Simulation summary

With r²SCAN, we obtain for monoclinic Tl3AgNa2S6 (C2/m, monoclinic) (+0.75% biaxial strain parallel to (001)) a strain-induced change in total energy of 0.781 meV atom⁻¹ and an average of the two in-plane principal stresses (tension taken as positive) of 0.760 GPa.

With PBEsol, we obtain for Pb4Ga4GeS12 (P-421c) (+3.6% biaxial strain in the (001) plane) a strain-induced change in total energy of 11.04 meV atom⁻¹ and an average of the two in-plane principal stresses (tension taken as positive) of 2.020 GPa.